am-In2O3, O atom (bonded to 4 In; 3.49 Å from the defect) at an O vacancy holding two H (charge 0; as two H on metals; the missing O was bonded to 4 In; nearest metals In at 2.1 Å, In at 2.2 Å, In at 2.4 Å, In at 2.9 Å and In at 3.9 Å) | LAK on r2SCAN geometries (remark: such values missed their lab check; a learned potential made the glass) | quadrupole coupling C_Q of ¹⁷O 2.43 MHz
diffusion of the N self-interstitial along the Σ11 (113)[1-10] symmetric tilt grain boundary in rock-salt TiN | GGA-PBEsol (remark: not checked against measurements) | segregation energy from the same defect in bulk TiN (negative if bound) -4.78 eV
trigonal Ta2C (P-3m1, #164), Nb diffusing interstitially | r²SCAN | Bader charge of Nb (in the lowest state) -0.64 e | magnetic moment of Nb (in the lowest state) 0 μB | relaxation volume (in the lowest state) 24.3 Å³ | shortest Nb-C distance (in the lowest state) 2.41 Å | shortest Nb-Ta distance (in the lowest state) 2.44 Å
α-quartz SiO2(10-10) with 7.6 vicinal silanols per nm², etch step (*O)3SiF + HF(g) → (*O)2SiF2 + *OH (HF breaking the Si-O back bond), 1.31 nm² cell | r2SCAN+rVV10 | change in the cell's outward dipole (with the products adsorbed, from the surface before the step) -0.16 e Å
zinc-blende GaAs, complex of the As vacancy and a substitutional N impurity at the As site (V_{As}–N_{As}), charge +1, C1 symmetry | PBEsol at r2SCAN's lattice (remark: the cell may be too small) | bond length N-Ga (the shortest at the defect, 64-site cell, one k-point) 1.967 Å
protolytic elimination of HCl from WH2(O)Cl2 + H2 to form WH3(O)Cl in the gas phase | PW6B95-D3(BJ)//ωB97X-D3(BJ) (remark: the same calculation in ωB97M-V missed its lab check on transition metals' reaction enthalpies) | reaction enthalpy at 298 K 95.4 kJ/mol
an extra Sn atom in silicon-rich hydrogenated amorphous silicon nitride (SiN:H) with 13% H, charge 0, mean over cells | PBEsol on r2SCAN geometries (remark: not checked against measurements; the glass is a bond-switching model; a lower path may be missing) | barrier to migrate 10 Å from its lowest site 4.09 eV
baddeleyite (ZrO2), complex of the Zr vacancy and a substitutional Ta impurity at the Zr site (V_{Zr}–Ta_{Zr}), in its lowest form at each charge | HSE (remark: not checked against measurements) | change in formation energy at a hydrostatic volume change of -1.5% (charge -3, Fermi level at the valence band top) 58 meV | change in formation energy at a hydrostatic volume change of +1.5% (charge -3, Fermi level at the valence band top) -32 meV | change in formation energy at -2% biaxial strain in the (001) plane (charge -3, Fermi level at the valence band top) 368 meV | change in formation energy at +2% biaxial strain in the (001) plane (charge -3, Fermi level at the valence band top) -350 meV | change in formation energy at -1% strain under uniaxial stress along [100] (charge -3, Fermi level at the valence band top) 126 meV | change in formation energy at +1% strain under uniaxial stress along [100] (charge -3, Fermi level at the valence band top) -132 meV
bilayer of GaSe-type Ga2SSe (S-Ga-Ga-Se from the bottom) on ZrS2 midway between AbC AccA and AbC BaaB stacking, sites lettered from the bottom, anions in capitals, strained to a common lattice | r2SCAN+rVV10 (remark: not checked against measurements) | energy relative to AbC AccA stacking 18.46 meV per unit cell | interlayer spacing between the facing atomic planes 3.208 Å | electrostatic potential step (vacuum above minus below) 252.9 mV
AlN(0001) surface with spectator H adatoms away from the reaction site, reaction GeH4(g) + NH2* → NH(GeH3)* + H2(g) (exchange with a surface group; the two bonds swap partners) at a surface Al atom, H on three top atoms in four, a neighbouring Al bears H, 1.00 nm² cell | transition-state theory on r2SCAN+rVV10 (remark: not checked against measurements; a higher saddle may lie on the way; a lower path may exist; the surface rearranged as it relaxed) | log10 of the rate of crossing the barrier in s⁻¹ (from the gas at 1 Torr, per free site, 1100 °C) -6.0 | log10 of the rate of crossing the barrier in s⁻¹ (from the gas at 1 Torr, per free site, 1350 °C) -4.5 | log10 of the rate of crossing the barrier in s⁻¹ (from the gas at 1 Torr, per free site, 1600 °C) -3.3 | log10 of the rate constant of crossing the barrier in s⁻¹ (from the adsorbed state, 1100 °C) -0.1 | log10 of the rate constant of crossing the barrier in s⁻¹ (from the adsorbed state, 1350 °C) 1.8 | log10 of the rate constant of crossing the barrier in s⁻¹ (from the adsorbed state, 1600 °C) 3.2
wurtzite GaN (P63mc, #186), complex of a substitutional Mn impurity at the Ga site and a substitutional Be impurity at the Ga site (Mn_{Ga}–Be_{Ga}), charge +1, Cs symmetry, local vibrational mode: the 2nd highest of 3 found about its light atoms, in a phonon gap | r²SCAN (remark: its lab check passed, but had no case like this) | harmonic wavenumber 465 cm-1
vapor-phase conversion of WH3Cl3 and SiH4 into WH4Cl2 and SiH3Cl by exchange of ligands | CCSD(T)//ωB97X-D3(BJ) (remark: not checked against measurements; its basis overbinds saddles with such heavy atoms, so the barrier is probably too low) | activation enthalpy at 298 K (from separated reactants, singlet path) 63.2 kJ/mol
CH3OH adsorbed on Ir(211) precovered with 9.1 CO per nm², 1.09 nm² cell | rev-vdW-DF2 (remark: this method missed its lab check on clean surfaces) | adsorption energy (negative if bound) -0.63 eV | change in adsorption energy from the clean surface (positive if weaker) 0.29 eV
aqueous cleavage of the Si-O bond of Si(OH)2F-OH by F⁻ with NH4⁺, 3 further explicit waters, etchant at 1 mol/L, its parts already together, associative path | r2SCAN-D4/SMD//B3LYP-D4 (remark: this method missed its lab check) | Gibbs energy of the reactant complex relative to the separated reactants (25 °C) -5.3 kJ/mol | Gibbs energy of the first transition state relative to the separated reactants (Si-F forms, 25 °C) 19.1 kJ/mol | Gibbs energy of the first intermediate relative to the separated reactants (adduct, 25 °C) -4.5 kJ/mol | Gibbs energy of the third transition state relative to the separated reactants (Si-O breaks and H transfer, 25 °C) 41.3 kJ/mol | Gibbs energy of the product complex relative to the separated reactants (25 °C) 4.9 kJ/mol
MoC (P-6m2), interstitial F, most stable site, F taken from F2 gas | PBEsol on rescaled r2SCAN geometries (remark: not checked against measurements) | solution energy (without zero-point energy) 2.29 eV | solution energy (with zero-point energy from r2SCAN) 2.33 eV
cubic Si (Fd-3m, #227), manganese on the silicon site at the undissociated 60° dislocation, Burgers vector 1/2⟨110⟩, line along ⟨110⟩, glide plane (111), core structure: glide set, with a 5/7 ring and its core atoms paired along the line, one defect per 15.4 Å of line | HSE06 on r2SCAN geometries (remark: the same calculation in r2SCAN missed its lab check) | binding energy to the dislocation (positive if they attract, Fermi level 0.23 eV above the valence band) 1.62 eV | binding energy to the dislocation (positive if they attract, Fermi level 0.73 eV above the valence band) 1.42 eV
bare α-Al2O3(0001), band of the antisymmetric Mo-F stretch of F bonded to Mo (one mode per cell) at the reacting site after the step MoF6 → MoF5* + F*, 1.4 nm² cell | r2SCAN+rVV10 (remark: the product may have lower forms) | mean length of the stretching bonds 1.854 Å | Cartesian force constant between the bond's two atoms (along the bond) 21.0 eV/Å²
In-Ga-O in the amorphous phase (In:Ga at. ratio 1:2), O atom (neighbours Ga at 1.85 Å (which has 4 O), Ga at 1.98 Å (5 O), In at 2.13 Å (5 O); 3.13 Å from the defect) at an O vacancy (charge 0; the missing O was bonded to 4 In; nearest metals In at 1.9 Å, In at 2.1 Å, In at 2.2 Å, Ga at 3.3 Å and In at 3.6 Å) | LAK with a full core hole on r2SCAN geometries (remark: such values missed their lab check; a learned potential made the glass) | shift of the onset of the O K-edge absorption (relative to the same atom without the defect) -0.33 eV | shift of the centroid of the O K-edge absorption (relative to the same atom without the defect) 0.14 eV
HCl on Cl-precovered Mo(321) (7.2 Cl/nm²), 1.11 nm² cell | r2SCAN+rVV10//rev-vdW-DF2 (remark: the same calculation in rev-vdW-DF2 missed its lab check on clean surfaces; an adsorbed state may be short-lived; it binds differently on the clean surface) | change in adsorption energy from the clean surface (positive if weaker) 0.26 eV
SrZrO3-based perovskite alloy with 1 Ta on the Zr sublattice and 1 N on the O sublattice per 8 formula units, lowest arrangement found, stress-free, space group P1, pseudocubic axes a ≤ b ≤ c | r2SCAN+rVV10 (remark: not checked against measurements) | lattice constant a 4.076 Å | lattice constant b 4.083 Å | lattice constant c 4.115 Å | volume per formula unit 68.49 Å³ | mean bond angle at the anions that join octahedra 156.9 degrees | largest deviation of a cell angle from 90° 0.3 degrees
bare monoclinic HfO2(001), ordered monolayer of the phosphonic acid C11H23O3P (R-PO(OH)2 → RPO3H* + H*, R = undec-10-enyl, H* on a surface anion), 2.53 molecules per nm², 2 per cell | rev-vdW-DF2 (remark: not checked against measurements; the surface may rebuild to a lower form; protons moved, so the layer isn't quite the equation's product; includes a rearrangement of the surface) | reaction energy per molecule (from the uncoated surface and the gas, negative if favourable) -4.45 eV | reaction energy per area (from the uncoated surface and the gas, negative if favourable) -11.3 eV/nm²
cubic TaN(100) from a bare start, with 5.2 N per nm² substituted, each by 2 O, removal of one surface atom as Ta(g), 0.77 nm² cell | RPBE//r2SCAN+rVV10 (remark: not checked against measurements; a rebuilt layer, which a real surface needn't reach; an upper bound; r2SCAN+rVV10's magnetism here may be an artefact; the slab may be too thin; the starting surface has a lower form) | removal energy (at the easiest site found, with any ligands taken from the surface) 10.31 eV
the aqueous cleavage of the Si-O bond of Si(OSiH3)(OH)2-OSiH3 (a cluster model of SiO2) by acid hydrolysis with H3O⁺, 1 further explicit water, etchant at 1 mol/L, associative path | ωB97M-V/C-PCM//B3LYP-D4 (remark: this method missed its lab check; with so few waters the separated reactants lie too high, so the etchant seems too reactive) | Gibbs energy of the reactant complex relative to the separated reactants (25 °C) 21.3 kJ/mol | Gibbs energy of the intermediate relative to the separated reactants (adduct, 25 °C) 66.7 kJ/mol | Gibbs energy of the second transition state relative to the separated reactants (Si-O breaks and H transfer, 25 °C) 72.8 kJ/mol | Gibbs energy of the product complex relative to the separated reactants (25 °C) 49.6 kJ/mol
ZnO(0001) (wurtzite, hydroxylated, 5.6 bridging OH/nm²), C atom (in C2H5O; bonded to 3 H and C) of the adsorbed product of the step OH* + EtOH → OEt* + H2O, coverage 0.92 per nm² | HSE06 ΔSCF on r2SCAN+rVV10 geometries (remark: the slab has an unscreened polarization field; the slab's own field lowers the top's lines by roughly 0.2 eV against the substrate's; the product may have lower forms) | core-level C 1s binding energy (from the vacuum level of the adsorbate-free surface, calibrated to one measured line) 288.93 eV
uncovered (0001) face of ruthenium, band of the antisymmetric N-C stretch of CH3 bonded to N (mixed with the rock of CH3 bonded to N; one mode per cell) at the reacting site before the step NMe2* + H* → HNMe2 (earlier: HNMe2 dissociates at a bond to H), 1.0 nm² cell | r2SCAN+rVV10 (remark: such values missed their lab check in r2SCAN+rVV10) | harmonic wavenumber 1135 cm-1
aqueous W-O scission with F⁻ as the etching species (WO2(OH)-OWO2OH cluster for WO3), 4 further explicit waters, etchant at 1 mol/L, a path on which the metal first binds the new group | ωB97M-V/SMD//B3LYP-D4 (remark: this method missed its lab check; includes the metal's uptake of water; the metal may hold too few waters; forms with a further bridge, which can be much lower, were left out) | electronic energy of the product complex relative to the separated reactants -149.4 kJ/mol
zinc-blende InP (F-43m), Mg on In's site next to Si on In's site, charge 0 | r²SCAN (remark: such values missed their lab check, which had only other elements; one k-point can split like atoms by about 0.3 eV) | initial-state P 2p binding-energy shift from the perfect crystal (one atom 1.3 Å from the defect's centre) 0.02 eV | initial-state P 2p binding-energy shift from the perfect crystal (mean over 2 atoms 3.1 Å from the defect's centre) 0.42 eV | initial-state P 2p binding-energy shift from the perfect crystal (mean over 2 atoms 3.3 Å from the defect's centre) -0.49 eV | initial-state In 3d binding-energy shift from the perfect crystal (mean over 4 atoms 3.5 Å from the defect's centre) 0.09 eV | initial-state P 2p binding-energy shift from the perfect crystal (one atom 4.2 Å from the defect's centre) 0.46 eV | initial-state P 2p binding-energy shift from the perfect crystal (one atom 4.4 Å from the defect's centre) -0.48 eV
hexagonal La2O3 (P-3m1, #164), complex of a substitutional Zr impurity at the La site and a substitutional Si impurity at the La site (Zr_{La}–Si_{La}), charge +1, spin 1/2, about Cs symmetry, nucleus: O with 5 La at 2.45 to 2.89 Å, 3.31 Å from the atom with the most spin, mean of 2 alike | HSE (remark: this charge is never the stable one) | isotropic ¹⁷O hyperfine coupling a -6.87 MHz | axial ¹⁷O hyperfine coupling b (A∥ = a + 2b) -1.27 MHz | quadrupole coupling eQVzz/h of ¹⁷O 0.97 MHz | field-gradient asymmetry η 0.37 | net spin on the atom (in its Voronoi cell) 0.016 electrons | net s spin on the atom (in its PAW sphere) 0.001 electrons
a bilayer of GaSe-type GaInTe2 (Te-Ga-In-Te from the bottom) sliding from AbbA BaaB to AbbA CbbC stacking, sites lettered from the bottom, anions in capitals | rev-vdW-DF2 (remark: not checked against measurements) | lattice constant (fixed at the lone layer's) 4.205 Å | change in the electrostatic potential step (vacuum above minus below) -21.7 mV | switchable 2D polarization (half the magnitude of the change in the vertical dipole per area) 0.096 pC/m
bare β-Si3N4(0001), Cl atom (bonded to Si; Cl-Si 2.20 Å) of intact adsorbed Si2Cl6, coverage 0.67 per nm² | PBEsol ΔSCF on r2SCAN+rVV10 geometries (remark: its lab check passed, but had no case like this; the surface is metastable, as it has a lower form; partly dissociated, with a bond stretched by over 18%; at best metastable, as a reacted form is lower) | core-level Cl 2p3/2 binding energy (from the vacuum level of the adsorbate-free surface, calibrated to one measured line) 203.71 eV
decomposition of NH3* into NH2* and H* over Si/Ti-terminated TiSi2(131) in the C54 phase (lattice constants ordered a < b < c) | RPBE//rev-vdW-DF2 (remark: not checked against measurements) | reaction energy (each species adsorbed separately) 0.29 eV
cubic Rh (Fm-3m, #225), defect pair of interstitial oxygen and off-center fluorine substituting for rhodium, 108-site supercell | RPBE on rescaled r2SCAN geometries (remark: not checked against measurements; may include binding to the vacancy beside F; the interaction reaches far, so further shells and periodic images may matter; only an order of magnitude, with no vibrational entropy) | log10 of the equilibrium pairing constant (the pairs' concentration over the product of the lone atoms', all per host atom, in dilute solution at 100 °C) 15.6 | log10 of the equilibrium pairing constant (the pairs' concentration over the product of the lone atoms', all per host atom, in dilute solution at 400 °C) 8.5